HF-mediated Si–N bond cleavage in the Si(NH2)2(OH)-NHSiH3 cluster model of SiN_x in water, extra explicit waters: 3, etchant: 1 M, mechanism: associative
functional: r2SCAN-D4/SMD//B3LYP-D4
remark: this method missed its lab check; the change with temperature is unreliable; probably overstates the barrier, as another protonated group would leave first; ωB97M-V's Si-N barriers are far below those from measured etch rates
decadic logarithm of the Eyring–Polanyi rate per bond in s⁻¹ at 80 °C with etchant at 1 mol dm⁻³: 6.4

Si–O bond-breaking step in the wet etching of SiO2 (modeled by the Si(OSiH3)(OH)2-OSiH3 cluster) by aqueous HF with acetic acid, with 3 extra water molecules treated explicitly, 1 mol L⁻¹ preassembled etchant, via an associative pathway
functional: LC-ωPBE-D3(BJ)/SMD//B3LYP-D4
remark: this method missed its lab check; the change with temperature is unreliable
log10 of the Eyring rate constant per bond (s⁻¹) at 80 °C and 1 M preassociated etchant: 2.4

attack of aqueous F⁻, accompanied by NH4⁺, on SiO2 (modeled by the Si(OSiH3)3-OH cluster) with rupture of the Si–O bond, with 3 extra water molecules treated explicitly, 1 mol L⁻¹ preassembled etchant, via an associative pathway
functional: LC-ωPBE-D3(BJ)/SMD//B3LYP-D4
remark: this method missed its lab check; the change with temperature is unreliable
log10 of the Eyring rate constant per bond (s⁻¹) at 80 °C and 1 M preassociated etchant: 0.1

aqueous cleavage of the Si-N bond of Si(NH2)3-N(SiH3)2 (a cluster model of silicon nitride) by water (helped by NH4⁺), extra explicit waters: 3, etchant: 1 M, mechanism: associative
functional: LC-ωPBE-D3(BJ)/SMD//B3LYP-D4
remark: this method missed its lab check; the change with temperature is unreliable; probably overstates the barrier, as another protonated group would leave first; another path, with a much lower barrier, may be taken instead; ωB97M-V's Si-N barriers are far below those from measured etch rates
decadic logarithm of the Eyring–Polanyi rate per bond in s⁻¹ at 80 °C with etchant at 1 mol dm⁻³: 1.3

F⁻-facilitated Si–Si hydrolysis step in aqueous silicon etching (cluster model Si(SiH3)(OH)2-SiH3), extra explicit waters: 3, etchant: 1 M, mechanism: associative
functional: ωB97M-V/C-PCM//B3LYP-D4
remark: this method missed its lab check; the change with temperature is unreliable
decadic logarithm of the Eyring–Polanyi rate per bond in s⁻¹ at 80 °C with etchant at 1 mol dm⁻³: 1.4

aqueous reaction of water with the WO3 model cluster WO2(OH)-OWO2OH that breaks the W–O bond, hydrolysis in pure water, 3 additional explicit water molecules
functional: r2SCAN-D4/SMD//B3LYP-D4
remark: this method missed its lab check; the change with temperature is unreliable; the metal has fewer neighbors than in many solids, so may react far more easily than its film; the metal may hold too few waters; ωB97M-V's barriers on metals are below measured ones; forms with a further bridge, which can be much lower, were left out
log10 of the per-bond transition state theory rate in s⁻¹ at 80 °C in pure H2O: 7.1
log10 of the per-bond transition state theory rate in s⁻¹ at 160 °C in pure H2O: 8.0

aqueous cleavage of the Si-H bond of Si(NH2)3-H (a cluster model of hydrogen-rich nitride or polysilazane) by water, +3 explicit H2O, pure H2O, associative
functional: LC-ωPBE-D3(BJ)/SMD//B3LYP-D4
remark: this method missed its lab check; the change with temperature is unreliable; probably overstates the barrier, as another protonated group would leave first
log10 of the per-bond transition state theory rate in s⁻¹ at 80 °C in pure H2O: -1.2
log10 of the per-bond transition state theory rate in s⁻¹ at 160 °C in pure H2O: 1.0

aqueous reaction Si(NHSiH3)2(NH2)-NHSiH3 + OH⁻ (Si–N scission, SiN_x cluster model), extra explicit waters: 3, etchant: 1 M, mechanism: associative
functional: ωB97M-V/C-PCM//B3LYP-D4
remark: this method missed its lab check; the change with temperature is unreliable; ωB97M-V's Si-N barriers are far below those from measured etch rates
decadic logarithm of the Eyring–Polanyi rate per bond in s⁻¹ at 80 °C with etchant at 1 mol dm⁻³: 2.4

attack of OH⁻(aq) that breaks the Hf–O bond of Hf(OH)3-OSi(OH)3 (a cluster representing hafnium silicate), 3 more waters included explicitly, 1 mol dm⁻³ etchant, proceeds by hydrolysis
functional: PBE0-D3(BJ)/SMD//B3LYP-D4
remark: this method missed its lab check; the change with temperature is unreliable; the metal has fewer neighbors than in many solids, so may react far more easily than its film; the metal may hold too few waters; ωB97M-V's barriers on metals are below measured ones; forms with a further bridge, which can be much lower, were left out
decadic logarithm of the Eyring–Polanyi rate per bond in s⁻¹ at 80 °C with etchant at 1 mol dm⁻³: 5.9

Ge–Si bond oxidation by H2O2 in aqueous solution for the Ge(OSiH3)(SiH3)2-SiH3 cluster model of SiGe beneath its native oxide, stepwise oxidation mechanism, 3 additional explicit waters, etchant concentration 1 mol/L
functional: ωB97M-V/C-PCM//B3LYP-D4
remark: this method missed its lab check; the change with temperature is unreliable; ωB97M-V's barriers for Ge and SiGe are far above those from measured etch rates
decadic logarithm of the Eyring–Polanyi rate per bond in s⁻¹ at 80 °C with etchant at 1 mol dm⁻³: -4.8

Ti–O bond cleavage in Ti(OH)3-OTi(OH)3 (a cluster model of TiO2) by H2SO4 in aqueous solution, with 3 extra waters treated explicitly, 1 mol L⁻¹ preassembled etchant, metal first coordinates the incoming group
functional: LC-ωPBE-D3(BJ)/SMD//B3LYP-D4
remark: this method missed its lab check; the change with temperature is unreliable; a lower path may exist; the metal has fewer neighbors than in many solids, so may react far more easily than its film; the metal may hold too few waters; ωB97M-V's barriers on metals are below measured ones; forms with a further bridge, which can be much lower, were left out
log10 of the Eyring rate constant per bond (s⁻¹) at 80 °C and 1 M preassociated etchant: 7.2
log10 of the Eyring rate constant per bond (s⁻¹) at 160 °C and 1 M preassociated etchant: 6.6

the aqueous cleavage of the Hf-O bond of Hf(OH)3-OHf(OH)3 (a cluster model of HfO2) by NH2OH (by its O), 3 further explicit waters, etchant at 1 mol/L, a path on which the metal first binds the new group
functional: r2SCAN-D4/SMD//B3LYP-D4
remark: this method missed its lab check; the change with temperature is unreliable; the metal has fewer neighbors than in many solids, so may react far more easily than its film; the metal may hold too few waters; ωB97M-V's barriers on metals are below measured ones; forms with a further bridge, which can be much lower, were left out
decadic logarithm of the Eyring–Polanyi rate per bond in s⁻¹ at 80 °C with etchant at 1 mol dm⁻³: 3.4

Si-N bond breaking by OH⁻(aq) in SiCN modeled as a Si(CH3)(OH)2-NHSiH3 cluster, extra explicit waters: 3, etchant: 1 M, mechanism: associative
functional: LC-ωPBE-D3(BJ)/SMD//B3LYP-D4
remark: this method missed its lab check; the change with temperature is unreliable; ωB97M-V's Si-N barriers are far below those from measured etch rates
decadic logarithm of the Eyring–Polanyi rate per bond in s⁻¹ at 80 °C with etchant at 1 mol dm⁻³: 0.3

Si–N bond cleavage in the silicon oxynitride cluster model Si(NHSiH3)(OSiH3)(OH)-NHSiH3 by H3PO4 in aqueous solution, extra explicit waters: 3, etchant: 1 M, mechanism: associative
functional: LC-ωPBE-D3(BJ)/SMD//B3LYP-D4
remark: this method missed its lab check; the change with temperature is unreliable; ωB97M-V's Si-N barriers are far below those from measured etch rates
decadic logarithm of the Eyring–Polanyi rate per bond in s⁻¹ at 80 °C with etchant at 1 mol dm⁻³: 4.2
decadic logarithm of the Eyring–Polanyi rate per bond in s⁻¹ at 160 °C with etchant at 1 mol dm⁻³: 3.6

the aqueous cleavage of the Si-Si bond of Si(OH)-Si across the dimer of a nine-atom cage cut from Si(100) and capped with H (a cluster model of silicon) by water, 3 further explicit waters, in pure water, direct path with no adduct
functional: ωB97M-V/C-PCM//B3LYP-D4
remark: this method missed its lab check; the change with temperature is unreliable; a lower path may exist
log10 of the per-bond transition state theory rate in s⁻¹ at 80 °C in pure H2O: -0.9
log10 of the per-bond transition state theory rate in s⁻¹ at 160 °C in pure H2O: 0.1

hydrolytic cleavage of SiF3-CH3 (model cluster for low-k SiOCH) at its Si–C bond with the aid of NH3 in aqueous medium, extra explicit waters: 3, etchant: 1 M, mechanism: associative
functional: DLPNO-CCSD(T)/CBS//B3LYP-D4 plus ωB97M-V/SMD solvation
remark: this method missed its lab check; the change with temperature is unreliable
decadic logarithm of the Eyring–Polanyi rate per bond in s⁻¹ at 80 °C with etchant at 1 mol dm⁻³: -10.6

the aqueous cleavage of the Si-Ge bond of Si(GeH3)3-GeH3 (a cluster model of SiGe) by HF2⁻, 3 further explicit waters, etchant at 1 mol/L, associative path
functional: PBE0-D3(BJ)/SMD//B3LYP-D4
remark: this method missed its lab check; the change with temperature is unreliable; ωB97M-V's barriers for Ge and SiGe are far above those from measured etch rates
decadic logarithm of the Eyring–Polanyi rate per bond in s⁻¹ at 80 °C with etchant at 1 mol dm⁻³: -5.3

H3PO4-mediated Si–N bond cleavage in the Si(NHSiH3)(NH2)2-NHSiH3 cluster model of SiN_x in water, extra explicit waters: 3, etchant: 1 M, mechanism: associative
functional: LC-ωPBE-D3(BJ)/SMD//B3LYP-D4
remark: this method missed its lab check; the change with temperature is unreliable; probably overstates the barrier, as another protonated group would leave first; ωB97M-V's Si-N barriers are far below those from measured etch rates
decadic logarithm of the Eyring–Polanyi rate per bond in s⁻¹ at 80 °C with etchant at 1 mol dm⁻³: 5.4
decadic logarithm of the Eyring–Polanyi rate per bond in s⁻¹ at 160 °C with etchant at 1 mol dm⁻³: 6.5

Si(NH2)2(OH)-NHSiH3 + NH4⁺/HF2⁻ reaction in water (Si–N cleavage, silicon nitride cluster model), with 3 extra water molecules treated explicitly, 1 mol L⁻¹ preassembled etchant, via an associative pathway
functional: LC-ωPBE-D3(BJ)/SMD//B3LYP-D4
remark: this method missed its lab check; the change with temperature is unreliable; probably overstates the barrier, as another protonated group would leave first; ωB97M-V's Si-N barriers are far below those from measured etch rates
log10 of the Eyring rate constant per bond (s⁻¹) at 80 °C and 1 M preassociated etchant: 6.4

Si–O bond cleavage in the silicon oxynitride cluster model Si(NH2)3-OSiH3 by H3PO4 in aqueous solution, extra explicit waters: 3, etchant: 1 M, mechanism: associative
functional: PBE0-D3(BJ)/SMD//B3LYP-D4
remark: this method missed its lab check; the change with temperature is unreliable; probably overstates the barrier, as another protonated group would leave first
decadic logarithm of the Eyring–Polanyi rate per bond in s⁻¹ at 80 °C with etchant at 1 mol dm⁻³: -3.7
decadic logarithm of the Eyring–Polanyi rate per bond in s⁻¹ at 160 °C with etchant at 1 mol dm⁻³: -0.6

reaction in water in which HO2⁻ oxidizes the Si–Ge bond of Si(OSiH3)(GeH3)2-GeH3 (a molecular model of SiGe underneath its native oxide), stepwise oxidation mechanism, 3 additional explicit waters, etchant concentration 1 mol/L
functional: r2SCAN-D4/SMD//B3LYP-D4
remark: this method missed its lab check; the change with temperature is unreliable; rough, as its top isn't a saddle; ωB97M-V's barriers for Ge and SiGe are far above those from measured etch rates
decadic logarithm of the Eyring–Polanyi rate per bond in s⁻¹ at 80 °C with etchant at 1 mol dm⁻³: 7.6

F⁻-induced Si–N bond scission in the SiCN model cluster Si(OH)3-NHCH3 in water, extra explicit waters: 3, etchant: 1 M, mechanism: associative
functional: DLPNO-CCSD(T)/CBS//B3LYP-D4 plus ωB97M-V/SMD solvation
remark: this method missed its lab check; the change with temperature is unreliable; ωB97M-V's Si-N barriers are far below those from measured etch rates
decadic logarithm of the Eyring–Polanyi rate per bond in s⁻¹ at 80 °C with etchant at 1 mol dm⁻³: 4.8

the aqueous oxidation of the Si-H bond of Si(SiH3)(NH2)(OH)-H (a cluster model of silicon with nitrogen) by H2O2, 3 further explicit waters, etchant at 1 mol/L, multistep oxidation
functional: r2SCAN-D4/SMD//B3LYP-D4
remark: this method missed its lab check; the change with temperature is unreliable; probably overstates the barrier, as another protonated group would leave first
decadic logarithm of the Eyring–Polanyi rate per bond in s⁻¹ at 80 °C with etchant at 1 mol dm⁻³: 5.1

aqueous-phase breaking of the Si-H bond of Si(OH)2F-H by the F⁻ ion, extra explicit waters: 3, etchant: 1 M, mechanism: associative
functional: PBE0-D3(BJ)/SMD//B3LYP-D4
remark: this method missed its lab check; the change with temperature is unreliable
decadic logarithm of the Eyring–Polanyi rate per bond in s⁻¹ at 80 °C with etchant at 1 mol dm⁻³: 1.2